Simulation summary

We ran RPBE//r²SCAN+rVV10 on the ligand transfer Cl* + HI → I* + HCl, which hands I to a top Ni atom (originally bonded to 5 Cl) on (10-14) surface of NiCl2 (1.44 nm² cell) (remark: not checked against measurements) and found that its pre-reaction adsorption energy, negative for a bound state is 0.02 eV, its energy change of reaction, separated reactants to products after desorption is -0.03 eV, its energy of reaction from the isolated reactants to the adsorbed products, without desorption is 0.11 eV and its desorption energy (E_des) of the gas-phase product is -0.14 eV.

When the aqueous cleavage of the Si-N bond of Si(NH2)(OH)2-NH2 (a cluster model of silicon nitride) by water (3 further explicit waters, in pure water, an alternative to the lowest path found, associative path) is calculated with DLPNO-CCSD(T)/CBS//B3LYP-D4 plus ωB97M-V/SMD solvation (remark: this method missed its lab check; ωB97M-V's Si-N barriers are far below those from measured etch rates), the ΔG‡(25 °C, largest rise from reactants or any earlier minimum) is 69.2 kJ mol⁻¹.

When Sn on Si's site next to interstitial Li in alpha-quartz SiO2 (P3221) (charge +1, atom: O with 1 Si at 1.63 Å, 1 Li at 1.96 Å and 1 Sn at 1.96 Å, 2.0 Å from the defect) is calculated with HSE06 ΔSCF on r²SCAN geometries (remark: such values missed their lab check), the O 1s core-level shift relative to the perfect crystal is 0.79 eV.

We ran rev-vdW-DF2 on SiHCl2 adsorbed on Co/Si-terminated CoSi2(110) and found that its net Bader charge of the adsorbate is -0.15 e, its ΔWF on adsorption, 1.21 nm² per adsorbate is 0.14 eV and its harmonic ν_max of the adsorbate is 1609 1/cm.

We ran r²SCAN ΔSCF on r²SCAN+rVV10 geometries on a surface W atom (bonded to H and 10 W, and to Si of the adsorbate; level with the adsorbate-free surface's top heavy atom) beside reacted SiHCl3 (split into Cl2HSi (on W) and Cl (on W)) on W(110) (clean surface) (coverage 0.88 per nm²) (remark: its lab check passed, but had no case like this; other products may be lower) and found that its BE(W 4f7/2) relative to the Fermi edge with single-line experimental calibration is 31.00 eV, its W 4f7/2 binding energy shift relative to the substrate peak is -0.39 eV, its W 4f7/2 core-level shift excluding final-state screening, relative to the same line of the substrate is -0.34 eV and its relaxation contribution to the W 4f7/2 chemical shift with respect to the substrate peak is -0.05 eV.

We ran B3LYP-D4/C-PCM with no outer waters on [Bi(C6H5N3)(H2O)8]³⁺ dissolved in water (tricapped trigonal prismatic, singlet, ligand bound by 1 ring N, protonated at ring N; ligand, in any protonation state: benzotriazole) and found that its Bi–N(ring) bond length is 2.556 Å, its shortest Bi–O_w bond distance is 2.523 Å and its longest Bi–O(aqua) distance is 2.650 Å.

When an O atom (bonded to 3 In at 2.04 to 2.13 Å) in amorphous In-Ga-Zn-O (In:Ga:Zn = 2:2:1) (defect-free, quenched sample 5) is calculated with LAK on r²SCAN geometries (remark: such values missed their lab check; a learned potential made the glass), the oxygen-17 quadrupolar coupling C_Q is 4.53 MHz.

When an O atom (bonded to 1 Ga and 3 Zn; to 1 Ga and 2 Zn without the defect; 3.43 Å from the defect) at an O vacancy (charge +2; the missing O was bonded to 1 In, 1 Ga and 1 Zn; nearest metals Zn at 2.4 Å, In at 2.5 Å, Ga at 2.8 Å, Zn at 3.1 Å and Zn at 3.3 Å) in amorphous In-Ga-Zn-O (In:Ga:Zn = 1:3:2) is calculated with LAK on r²SCAN geometries (remark: such values missed their lab check; a learned potential made the glass), the oxygen-17 quadrupolar coupling C_Q is -2.46 MHz.

We ran CCSD(T)//ωB97X-D3(BJ) on dissociative electron capture by gaseous GaFBr to give GaBr + F⁻ (remark: not checked against measurements) and found that its thermodynamic energy threshold E_thr at 0 K is -0.21 eV.

When the second transition state in the aqueous oxidation of the Ge-Si bond of Ge(SiH3)(OH)2-SiH3 (a cluster model of SiGe) by H2O2 (4 further explicit waters, etchant at 1 mol/L, multistep oxidation; at this point: Ge-O forms, Ge-Si breaks, O-O breaks and 3 H transfers) is calculated with B3LYP-D4/C-PCM, the distance between the central Ge and the leaving Si is 2.778 Å, the imaginary-mode frequency ν_i (magnitude) is 412 1/cm, the interatomic distance r(Ge-O) for the developing bond is 2.575 Å and the attack angle relative to the bond to the leaving group is 37 deg.

We ran r²SCAN on the 24 In atoms in a-InGaZnO4 (cooling rate 270 K/ps) (defect-free, quenched sample 6) (remark: not checked against measurements; a learned potential made the glass) and found that its initial-state In 1s core-level shift (CLS) from the mean binding energy of all In sites, averaged over the 10 with 5 O nearest neighbours is 0.05 eV and its initial-state In 1s core-level shift (CLS) from the mean binding energy of all In sites, averaged over the 13 with 6 O nearest neighbours is -0.06 eV.

We ran ωB97M-V without VV10//ωB97X-D3(BJ) on gaseous HfH(vinyl)3 (name: hydridotrivinylhafnium) (remark: not checked against measurements) and found that its isotropic static electronic polarizability is 17.2 Å3.

We ran PBEsol on the (11-23) twin boundary in corundum Al2O3 (remark: not checked against measurements) and found that its E_GB is 1.480 J m-2.

When the reaction O-[C5H13O2Si]* + Hf(NMe2)4 → O-Hf(NMe2)3* + [C5H13O2Si]NMe2* (Hf(NMe2)4 = tetrakis(dimethylamido)hafnium) at a full inhibitor layer of trimethoxy(propyl)silane (bound by Si(nPr)(OMe)3 + H* → SiC5H13O2* + CH4O; 2.5 per nm²), less one molecule per cell, on amorphous HfO2 film surface with an areal OH density of 6.7/nm² (1.19 nm² cell) is calculated with HSE06-D3(BJ)//r²SCAN+rVV10 (remark: not checked against measurements; from a constrained structure, not a true saddle; one patch of a glass that a learned potential made; the true top may be higher), the transition-state energy referenced to the reactants at infinite separation is 0.52 eV and the transition-state energy relative to the adsorbed state is 1.54 eV.

When Heusler AlHfNi2 (No. 225) (r2SCAN structure) is calculated with LAK + Boltzmann transport with a constant mean free path (remark: not checked against measurements), the orbital MR (B ⊥ I, Bλ = 100 T nm, three-axis average) is 1.2 %, the orbital MR (B ⊥ I, Bλ = 1000 T nm, three-axis average) is 37 %, the longitudinal orbital magnetoresistance Δρ/ρ at Bℓ = 100 T nm, averaged over three axes is 0.62 % and the longitudinal orbital magnetoresistance Δρ/ρ at Bℓ = 1000 T nm, averaged over three axes is 9.7 %.

We ran r²SCAN+rVV10 on the P21/c monoclinic phase of ZrO2 with Ca dopants on 3.12% of cation sites and Ta co-dopants on 6.25% (stress-free, one quasi-random Zr29Ta2CaO64 cell) and found that its mean q_B(Ta) is 3.04 e, its mean q_B(Zr) is 2.68 e, its mean q_B(Ca) is 1.58 e and its mean q_B(O) is -1.33 e.

We ran harmonic transition-state theory on r²SCAN+rVV10//rev-vdW-DF2 on the elementary step C2H2* → CHC* + H* on O-covered Mo(110) with 10.7 preadsorbed O atoms per nm² (1.12 nm² cell) (remark: the same calculation in rev-vdW-DF2 missed its lab check on clean surfaces' barriers; the layer has a lower arrangement that the search missed; the layer rearranges into a higher form than its reference, and a lower one may exist; any barrier to entering the layer is left out) and found that its log10 γ (reaction probability per gas-phase collision with the surface, no blocking by the layer, 300 °C) is 0.0.

We ran LDA on r²SCAN+rVV10 geometries on a shorted capacitor of tetragonal (P4mm) BaTiO3 (001) between RuO2-ended SrRuO3(001) electrodes (17 cation planes thick, ending in BaO, cubic perovskite SrRuO3 strained to fit the film, abrupt single-domain model, with Sr in place of all the outermost cations at its top interface, polarized away from the top interface) (remark: the same calculation in HSE06 missed its lab check; sensitive to spin; a band edge may be pinned at the Fermi level) and found that its electron Schottky barrier height with polarization pointing away from the interface is 0.80 eV, its E_C − E_F at the interface that the polarisation points towards is 0.08 eV, its Φ_p (P pointing away from the interface) is 0.95 eV and its hole Schottky barrier height with polarization pointing toward the interface is 1.68 eV.

When Al(CH3) adsorbed on Ru(0001) (1.02 nm² cell) is calculated with optB88-vdW//rev-vdW-DF2 (remark: not checked against measurements), the E_form per adsorbate (mean, 1.0 nm⁻², reference states Al(s), CH4(g), H2(g)) is -1.13 eV, the E_form per adsorbate (mean, 5.9 nm⁻², reference states Al(s), CH4(g), H2(g)) is -1.34 eV, the E_form per adsorbate (mean, 6.9 nm⁻², reference states Al(s), CH4(g), H2(g)) is -1.35 eV, the E_form per adsorbate (mean, 8.8 nm⁻², reference states Al(s), CH4(g), H2(g)) is -1.20 eV, the E_form per adsorbate (mean, 9.8 nm⁻², reference states Al(s), CH4(g), H2(g)) is -1.05 eV and the E_form per adsorbate (mean, 11.8 nm⁻², reference states Al(s), CH4(g), H2(g)) is -0.56 eV.

When the gas-phase dissociative electron attachment e⁻ + GaMe3(NH3) → GaMe3⁻ + NH3 is calculated with ωB97M-V//ωB97X-D3(BJ) (remark: not checked against measurements), the thermodynamic energy threshold E_thr at 0 K is 0.85 eV.

We ran ωB97M-V//ωB97X-D3(BJ) on the gas-phase reaction VBr3⁻ → VBr2⁻ + Br (remark: not checked against measurements) and found that its energy change on dissociation at 0 K is 4.20 eV.

We ran r²SCAN on an O atom (bonded to 3 In; to 4 In without the defect; 2.69 Å from the defect) at an O vacancy holding one H (charge -1; as H on metal; the missing O was bonded to 3 In; nearest metals In at 1.6 Å, In at 2.1 Å, Ga at 3.1 Å, In at 3.5 Å and In at 3.6 Å) in amorphous In-Ga-O with In:Ga = 1:1 (remark: such values missed their lab check; a learned potential made the glass; it may ionize in a larger cell; metals trap two of the electrons, and in HSE06 such forms are almost never as stable as charge +1) and found that its oxygen-17 quadrupolar coupling C_Q is 4.55 MHz and its EFG tensor asymmetry is 0.31.

When the reaction Ni(Me-amd)* + O* → Ni* + CH3NC(CH3)(O)NCH3* on Ni(111) (Me-amd: N,N'-dimethylacetamidinate) is calculated with harmonic transition-state theory on r²SCAN+rVV10//rev-vdW-DF2 (remark: the same calculation in rev-vdW-DF2 missed its lab check on barriers), the log10 of the forward rate coefficient in s⁻¹ per surface site at 200 °C, for unit coverages of the reactants is -5.6, the log10 of the forward rate coefficient in s⁻¹ per surface site at 300 °C, for unit coverages of the reactants is -2.5, the log10 of the forward rate coefficient in s⁻¹ per surface site at 400 °C, for unit coverages of the reactants is -0.2 and the common logarithm of the rate constant of the back reaction in s⁻¹ per site, at 300 °C and unit coverages is 11.8.

When Pca2₁ Hf0.5Zr0.5O2 with 12.5% La on cation sites, compensated by vacancies on 3.12% of O sites ((001) film at 0% biaxial strain, one quasi-random Hf14Zr14La4O62 cell) is calculated with r²SCAN+rVV10, the volume per cation is 34.87 Å3, the average polar anion displacement relative to the fluorite structure is 0.216 Å and the mean in-plane stress (tensile positive) is -0.1 GPa.

When a hydroxyl's O at interstitial H (charge -1; with two electrons trapped on metals) in amorphous Ga2O3 is calculated with r²SCAN ΔSCF (remark: a learned potential made the glass; without the cell's charged background, about 0.2 eV higher per unit of positive charge; most sites include a lasting rearrangement of the glass; most sites are probably less stable than at charge +1), the O 1s XPS binding-energy shift from the element's mean in the defect-free film (16-site average) is 0.64 eV, the shift in O 1s core-electron binding energy (ΔCEBE) from the O average of the film without defects, minimum of 16 sites is -0.17 eV and the shift in O 1s core-electron binding energy (ΔCEBE) from the O average of the film without defects, maximum of 16 sites is 1.93 eV.

When a free pair of neutral rhodium and osmium atoms (lowest electronic state found, classical scattering by the repulsive part of the potential, by centre-of-mass energy) is calculated with scalar-relativistic MP2 (remark: not checked against measurements; less sure, as one determinant describes the pair poorly; far from CCSD(T), as second order isn't enough), the diffusion cross-section Q⁽¹⁾ at E = 100 eV is 4.82 Å².

We ran r²SCAN+rVV10 on initially clean anatase TiO2(101) after adsorption of 2.6 HCl/nm² (1.16 nm² cell) (remark: from a provisional projection) and found that its average Ti-O back-bond ICOHP before surface modification (bonds that stay intact, surface Ti that receives 1 added Cl) is -4.78 eV and its mean ICOHP of the intact Ti–O back bonds after modification, for surface Ti bonded to 1 added Cl is -3.99 eV.

We ran PBEsol on O(i) in gallium antimonide (in the lowest form on its migration path) (remark: not checked against measurements) and found that its P_min (q = 0), lowest principal value of the elastic dipole tensor P_ij (P > 0 for expansion) is 2.2 eV, its intermediate eigenvalue of the elastic dipole tensor in charge state 0 (positive for lattice expansion) is 2.3 eV and its largest principal value of the elastic dipole tensor in charge state 0 (positive for lattice expansion) is 8.8 eV.

We ran PBEsol ΔSCF on r²SCAN+rVV10 geometries on a C atom (bonded to 2 O and C) of intact adsorbed acetic acid on Co(0001) (clean surface) (coverage 1.19 per nm²) (remark: not checked against measurements) and found that its work-function-corrected C 1s BE shift (adsorbate-free surface Φ added) relative to C bonded to 2 O and C in gas-phase AcOH is -2.57 eV.

We ran PBEsol on r²SCAN geometries on Cu(Zr) in zirconium nitride (No. 225) (rich limits set by the pure elements or spontaneous vacancies, ignoring other compounds) (remark: not checked against measurements) and found that its dissolution energy of Cu from bulk Cu (Zr-rich) is 3.99 eV and its dissolution energy of Cu from bulk Cu (N-rich) is 1.02 eV.

We ran rev-vdW-DF2 on CH3NCH2(ad) → CH2NCH2(ad) + H(ad) on β-Mo2N(001) (Mo/N-terminated) (remark: this method missed its lab check) and found that its activation energy from the adsorbed reactant is 0.62 eV and its E_TS relative to the gas-phase reactant is -1.88 eV.

We ran r²SCAN + spin-orbit coupling + a Boltzmann size-effect model on Ag2LiGe (No. 225) (averaged over orientations, single crystal with fully diffuse surfaces) (remark: not checked against measurements; its bulk resistivity comes from a calculation that missed its lab check; the phonons aren't converged) and found that its resistivity at 295 K for a film thickness of 5 nm is 24.8 uOhm cm, its resistivity at 295 K for a film thickness of 10 nm is 19.2 uOhm cm, its resistivity at 295 K for a film thickness of 20 nm is 16.3 uOhm cm and its resistivity at 295 K for a film thickness of 50 nm is 14.6 uOhm cm.